First-principles data

With r2SCAN ΔSCF on r2SCAN+rVV10 geometries, we obtain for a surface Ru atom (bonded to H, 6 Al and 4 Ru, and to C of the adsorbate; 0.1 Å above the adsorbate-free surface's top heavy atom; one of 2 alike) beside reacted Ru(EtCp)2 (split into C14H17Ru (on Al and Ru) and H (on Ru)) on clean RuAl(110) slab (areal coverage of 1.00 per square nanometer) (remark: its lab check passed, but had no case like this; other products may be lower) a Ru 3d5/2 chemical shift referenced to the substrate's own Ru 3d5/2 line of 0.19 eV, an initial-state part of BE(Ru 3d5/2) − BE(substrate Ru 3d5/2) of 0.27 eV and a Ru 3d5/2 final-state shift vs. the substrate line of -0.08 eV.